First-principles data

Calculations on NaLiBi2Te4 in Pmma (2 + 2 superlattice) with r2SCAN (remark: doubtful: differences from other cells or methods may come from unequal k-meshes, smearings or other settings) yield a theoretical density of 6.318 g/cc, a mean NN distance of 3.110 Å, an a of 6.273 Å, a b-axis lattice constant of 6.269 Å, a c-axis length of 12.81 Å and an average distance d_avg from Na to the 6 nearest atoms of 3.194 Å.
Calculations on In2IBr in C2/m (2 + 2 superlattice) with PBEsol yield a theoretical density of 5.570 g/cc, a mean NN distance of 3.105 Å, an a of 12.31 Å, a b-axis lattice constant of 4.608 Å, a c-axis length of 9.178 Å and a conventional-cell β of 90.06 degrees.
With PBEsol, we obtain for CoTe₂ in P3̄m1 a theoretical density of 8.081 g/cc, a mean NN distance of 2.519 Å, an a of 3.731 Å, a c-axis length of 5.356 Å and an average distance d_avg from Co to the 6 nearest atoms of 2.519 Å. Measurements on it find a = 3.792, c = 5.414 Å (CdI2 type, nominal composition). Measurements on CoTe2 (marcasite, Pnnm) find a density of 8 g/cm³ (from X-ray cell).
With PBEsol, we obtain for BiAlGaSb in P3m1 (4 + 4 superlattice) a theoretical density of 5.846 g/cc, a mean NN distance of 2.692 Å, an a of 4.399 Å, a c-axis length of 28.98 Å, an average distance d_avg from Bi to the 4 nearest atoms of 2.723 Å and an average distance d_avg from Sb to the 4 nearest atoms of 2.681 Å.
With r2SCAN, we obtain for TaWMo2As4 in Pmm2 a theoretical density of 10.78 g/cc, a mean NN distance of 2.560 Å, an a of 3.357 Å, a b-axis lattice constant of 6.735 Å, a c-axis length of 5.833 Å and an average distance d_avg from As to the 6 nearest atoms of 2.570 Å.
With PBE+D3(BJ), we obtain for ZrSnS2TeSe in P3m1 (1 + 1 superlattice) a theoretical density of 5.373 g/cc, a mean NN distance of 2.664 Å, an a of 3.745 Å, a c-axis length of 12.23 Å, an average distance d_avg from Se to the 3 nearest atoms of 2.701 Å and an average distance d_avg from Te to the 3 nearest atoms of 2.923 Å.
With PBE, we obtain for Nb₂TaC₃ in Cm a theoretical density of 9.591 g/cc, a mean NN distance of 2.268 Å, an a of 7.819 Å, a b-axis lattice constant of 3.055 Å, a c-axis length of 6.020 Å and a conventional-cell β of 104.1 degrees.
With PBEsol, we obtain for ordered In₀.₅Ga₀.₅Sb in P3m1 (1 + 1 superlattice) a theoretical density of 5.665 g/cc, a mean NN distance of 2.694 Å, an a of 4.444 Å, a c-axis length of 7.337 Å, an average distance d_avg from Ga to the 4 nearest atoms of 2.686 Å and an average distance d_avg from In to the 4 nearest atoms of 2.779 Å.
Calculations on ordered SrPd₂AsSb₀.₅P₀.₅ in P4mm (2 + 2 superlattice) with PBE yield a theoretical density of 7.240 g/cc, a mean NN distance of 2.694 Å, an a of 4.440 Å, a c-axis length of 21.03 Å, an average distance d_avg from Sb to the 5 nearest atoms of 2.697 Å and an average distance d_avg from P to the 5 nearest atoms of 2.480 Å.
Calculations on AlNb₂C MAX phase with PBE yield a theoretical density of 6.388 g/cc, a mean NN distance of 2.356 Å, an a of 3.113 Å, a c-axis length of 13.93 Å and an average distance d_avg from Al to the 12 nearest atoms of 2.993 Å. Experiment gives AlNb2C (P63/mmc) a density of 6.44 g/cm³ (ceramic) and a = 3.107, c = 13.888 Å (polycrystal, aluminium-poor samples).
Calculations on V₂NbHfTa₂C₄ in Pc (2 + 2 superlattice) with r2SCAN yield a theoretical density of 10.64 g/cc, a mean NN distance of 2.141 Å, an a of 7.499 Å, a b-axis lattice constant of 6.227 Å, a c-axis length of 5.391 Å and a conventional-cell β of 103.8 degrees.
With PBEsol, we obtain for Tl₂AuAgO₄ in P6̄m2 a theoretical density of 9.986 g/cc, a mean NN distance of 2.090 Å, an a of 3.441 Å, a c-axis length of 12.61 Å and an average distance d_avg from Tl to the 6 nearest atoms of 2.283 Å.
With PBEsol, we obtain for NbHfSi₂C₄ in P3m1 (2 + 2 superlattice) a theoretical density of 6.208 g/cc, a mean NN distance of 1.951 Å, an a of 3.265 Å, a c-axis length of 21.77 Å, an average distance d_avg from Hf to the 4 nearest atoms of 2.113 Å and an average distance d_avg from Nb to the 4 nearest atoms of 2.076 Å.
With r2SCAN, we obtain for ordered ZrMo₀.₅W₀.₅Ge₂Si₂ in Pmc2₁ (2 + 2 superlattice) a theoretical density of 7.634 g/cc, a mean NN distance of 2.732 Å, an a of 4.722 Å, a b-axis lattice constant of 9.519 Å, a c-axis length of 8.373 Å and an average distance d_avg from W to the 10 nearest atoms of 2.758 Å.
Calculations on ordered Mg₀.₅Zn₀.₅Te in P4̄m2 with PBEsol yield a theoretical density of 4.676 g/cc, a mean NN distance of 2.680 Å, an a of 4.401 Å, a c-axis length of 6.324 Å and an average distance d_avg from Zn to the 4 nearest atoms of 2.650 Å.
Calculations on ZnMgAuNi in P4/mmm (2 + 2 superlattice) with PBE yield a theoretical density of 9.502 g/cc, a mean NN distance of 2.680 Å, an a of 4.095 Å, an average distance d_avg from Zn to the 12 nearest atoms of 2.739 Å and an average distance d_avg from Mg to the 12 nearest atoms of 2.827 Å.